Calculated properties

r2SCAN predicts that an O atom (bonded to 1 In and 2 Ga; 3.11 Å from the defect) at an O vacancy holding one H (charge -1; as H on metal; the missing O was bonded to 1 In and 2 Ga; nearest metals Ga at 1.6 Å, In at 2.3 Å, Ga at 2.6 Å, Zn at 3.5 Å and Ga at 3.5 Å) in amorphous InGaZnO4 with a low mass density of 5.53 g cm⁻³ (remark: not checked against measurements; a learned potential made the glass; metals trap two of the electrons, and in HSE06 such forms are almost never as stable as charge +1; includes a lasting rearrangement of the glass; without the cell's charged background, about 0.2 eV higher per unit of positive charge; with the core hole its sign may differ) has an initial-state O 1s binding-energy shift (relative to its element's mean in the defect-free film) of 0.08 eV and an initial-state O 1s binding-energy shift (relative to the same atom without the defect) of 0.01 eV.